Calculated properties

Si0.5Ge0.5(100)-2×1 capped with one H per dimer atom, etch step (*Si)GeH3 + H(g) → *Si• + GeH4(g) (H• breaking the last Ge-Si back bond, from the Ge side; once the site has reacted with 2 H2), 1.22 nm² cell, Ge site starting with 1.53, 1.53 and 1.54 Å bonds to H and one 2.39 Å bond to Si by r2SCAN+rVV10 (remark: one random arrangement of the alloy) => ZPE correction to the reaction energy (separated reactants → separated products) 0.15 eV
Si(100)-(2×1):H with one H on each dimer atom, etch step (*Ge)2(*GeH)SiH + F2(g) → (*Ge)2SiHF + *GeHF (F2 breaking the Si-Ge dimer bond; Ge in place of three of the site's Si neighbours), lateral cell area of 1.18 nm² by r2SCAN+rVV10 => zero-point energy correction to the reaction energy, from separated reactants to product 0.08 eV
amorphous Si3N4 with 4.3 NH2 and 4.3 NH per nm², etch step (*N)2SiF2 + HF(g) + NH3(g) → (*N)SiF3 + *NH + NH3(g) (HF breaking the Si-N back bond, with NH3 as the proton's relay; once the site has reacted with 1 HF), at the Si that starts bonded to F at 1.59, F at 1.61, N at 1.73 and N at 1.75 Å, whose 1.75 Å bond breaks, 1.16 nm² cell by r2SCAN+rVV10 (remark: its edge-sharing tetrahedra may be unusually reactive; one patch of a glass that a learned potential made; one site of one small amorphous model; the surface is metastable, as it has a lower form) => ZPE correction to the reaction energy (separated reactants → separated products) 0.13 eV
otherwise H-covered 4H-SiC(000-1) with bilayer steps, reaction B(CH3)3(g) → B(CH3)2* + CH3* (dissociative adsorption; B(CH3)2 goes to the C atom and CH3 to the Si atom) at an atom of a step's edge and the lower terrace's nearest (bare Si and bare C), 2.62 nm² cell by r2SCAN+rVV10 => zero-point energy correction to the reaction energy from the separated reactants to the product 0.05 eV
amorphous SiO2 with a surface OH concentration of 4.1 per nm², reaction O-H* + O-Hf(NEt2)3* → (O)2Hf(NEt2)2* + HNEt2 (later ligand exchange; following O-H* + Hf(NEt2)4 → O-Hf(NEt2)3* + HNEt2; the grafted Hf is bonded to one O of the surface), 1.45 nm² slab cell by r2SCAN+rVV10 (remark: may be largely strain; one patch of a glass that a learned potential made) => ΔE_ZPE of the reaction, with the products at infinite separation 0.05 eV